Calculated properties

When a Ga atom (bonded to 5 O; 3.87 Å from the defect) at an O vacancy (charge 0; the missing O was bonded to 4 In; nearest metals In at 1.6 Å, In at 2.2 Å, In at 2.2 Å, In at 2.6 Å and In at 3.6 Å) in amorphous indium gallium oxide with an atomic In:Ga ratio of 2:1 is calculated with LAK on r2SCAN geometries (remark: such values missed their lab check; a learned potential made the glass), the ⁷¹Ga C_Q is 15.0 MHz.
We ran DD-r2SCAN on a nearest-neighbor Al_Si–N_C pair in 4H-SiC (in its lowest form at each charge) (remark: not checked against measurements) and found that its minimum principal component of the elastic dipole tensor for q = 0 (positive = expansive) is -0.4 eV, its middle principal value of the elastic dipole tensor P_ij at q = 0 (positive = expands the crystal) is 0.8 eV and its largest principal value of the elastic dipole tensor in charge state 0 (positive for lattice expansion) is 1.5 eV.
We ran rev-vdW-DF2 on the reaction Si2Cl6* → 2 SiCl3* on Ni/Si-terminated NiSi(111) precovered with 5.2 Cl per nm² (1.16 nm² cell) (remark: this method missed its lab check on clean surfaces' barriers; the search may have missed a lower arrangement of the layer; only an estimate, as no saddle converged) and found that its activation barrier relative to the adsorbed reactant is 2.61 eV and its transition-state energy relative to the gas-phase reactant is 2.15 eV.
We ran HSE06 on a nearest-neighbor F_O–N_O pair in bixbyite Sc2O3 (in its lowest form at each charge) (remark: not checked against measurements) and found that its acceptor ionization energy (0/-) is 5.58 eV, its pressure dependence of the (0/-1) level above E_V, d(E_T − E_V)/dP is 21 meV/GPa and its pressure coefficient of the depth of the (0/-1) charge transition level below the conduction band edge is -13 meV/GPa.
We ran DD-r2SCAN on Ni_Al in α-Al2O3 (net spin 2 μB at charge -1 and 1 μB at charge -2) (remark: such values missed their lab check) and found that its emission bandwidth at 0 K for hole capture by a center of charge -2 is 0.70 eV.
When O vacancy with added F near the amorphous HfO2/amorphous InGaZn4O7 interface (0.1 Å into the amorphous InGaZn4O7 from interface 2) is calculated with r2SCAN (remark: one site in one model; a lower structure may be missing; not checked against measurements), the binding energy (positive if bound) relative to interstitial F 4.1 Å into the amorphous HfO2, Fermi level at the VBM of amorphous InGaZn4O7 is 1.21 eV.
We ran HSE06 on a nearest-neighbor Li_Al–Si_Al pair in AlN (aluminum nitride) (in its lowest form at each charge) (remark: the spin is unsure; not checked against measurements) and found that its E_f(strained) − E_f(unstrained) for q = +1 at E_F = E_VBM, hydrostatic ΔV/V_0 = -1.5% is 14 meV, its E_f(strained) − E_f(unstrained) for q = +1 at E_F = E_VBM, hydrostatic ΔV/V_0 = +1.5% is -22 meV, its change in defect formation energy at -2% biaxial strain in the (001) plane for charge state +1, with the Fermi level at the VBM is -115 meV, its change in defect formation energy at +2% biaxial strain in the (001) plane for charge state +1, with the Fermi level at the VBM is 50 meV, its E_form(ε = -1%) − E_form(ε = 0), uniaxial σ ∥ [100], q = +1, E_F = E_V, lowest-energy orientation is -48 meV and its E_form(ε = +1%) − E_form(ε = 0), uniaxial σ ∥ [100], q = +1, E_F = E_V, lowest-energy orientation is 1 meV.
We ran G0W0@ωB97X-D3(BJ)//ωB97X-D3(BJ) on gaseous InH(NEtMe) (name: (ethylmethylamido)hydridoindium) (remark: not checked against measurements) and found that its ionisation energy of occupied level 7, counted from the highest, degenerate levels grouped is 12.6 eV, its ionisation energy of occupied level 8, counted from the highest, degenerate levels grouped is 13.1 eV, its ionisation energy of occupied level 9, counted from the highest, degenerate levels grouped is 13.3 eV, its ionisation energy of occupied level 10, counted from the highest, degenerate levels grouped is 14.3 eV, its ionisation energy of occupied level 11, counted from the highest, degenerate levels grouped is 15.3 eV and its ionisation energy of occupied level 12, counted from the highest, degenerate levels grouped is 15.7 eV.
We ran rev-vdW-DF2 on CH2CH adspecies on the Al termination of Ni2Al3(10-11) and found that its total net Bader charge summed over the adsorbate atoms is -2.19 e, its change in work function due to adsorption of one adsorbate per 1.21 nm² is -0.10 eV and its largest harmonic frequency of the adsorbed species is 2898 cm^-1.
We ran r2SCAN+rVV10 on a C atom (in C9H21O3Ti; bonded to H, O and 2 C; one of 3 alike) of the adsorbed product of the step Si-H* + Ti(OiPr)4 → Si-Ti(OiPr)3* + iPrOH on Si0.5Ge0.5(100)(2×1) surface with one hydrogen atom bonded to each end of every dimer (coverage 0.82 per nm²) (remark: one random arrangement of the alloy; the product may have lower forms) and found that its bond length d(C-H) is 1.10 Å, its bond length d(C-O) is 1.42 Å, its r(C-C) is 1.52 Å and its z − z(top heavy atom of the adsorbate-free surface) is 3.4 Å.
When substitutional K on the Ir site in amorphous Ir45Ta55 (mean over sites) is calculated with RPBE on r2SCAN geometries (remark: not checked against measurements; a learned potential made the glass; only 2 sites gave a value), the substitutional defect formation energy (bulk K and bulk Ir reservoirs) is 6.71 eV.
We ran HSE06 on r2SCAN geometries on an In atom (bonded to 5 O at 2.05 to 2.32 Å) in amorphous indium gallium oxide with an atomic In:Ga ratio of 1:2 (defect-free, quenched sample 5) (remark: such values missed their lab check, which had only other elements; a learned potential made the glass) and found that its ¹¹⁵In quadrupolar coupling constant C_Q is -302 MHz.
When Al(C2H5)3 adsorbed on Al-terminated θ-CuAl2(001) precovered with 6.2 I per nm² (1.46 nm² cell) is calculated with rev-vdW-DF2, the maximum Al–C bond distance in the adsorbate is 1.99 Å and the r(C–C) within the adsorbate is 1.54 Å.
When the surface reaction SiH3SiH2(a) → SiH3(a) + SiH2(a) on Si-terminated Mo3Si(110) with O preadsorbed at 5.9 atoms nm⁻² (1.35 nm² cell) is calculated with harmonic transition-state theory on optB88-vdW//rev-vdW-DF2 (remark: the same calculation in rev-vdW-DF2 missed its lab check on clean surfaces' barriers; the layer rearranges into a higher form than its reference, and a lower one may exist; an adsorbate has partly split), the log10(k_1/s⁻¹), forward step, T = 200 °C is 8.9, the log10(k_1/s⁻¹), forward step, T = 300 °C is 9.6 and the log10(k_1/s⁻¹), forward step, T = 400 °C is 10.1.
When interstitial Pt in zinc-blende InSb in F-43m is calculated with HSE06 (remark: a lower state may be missing; a further charge may be stable; this method missed its lab check), the sole stable charge state is 0.00 e.
We ran RPBE on r2SCAN geometries on diffusion of interstitial Zr in Ta5N6 (tantalum nitride) in P63/mcm, no. 193 (remark: not checked against measurements) and found that its relative energy of the true interstitial configuration, referenced to the most stable configuration with the atom on a host site is 0.10 eV.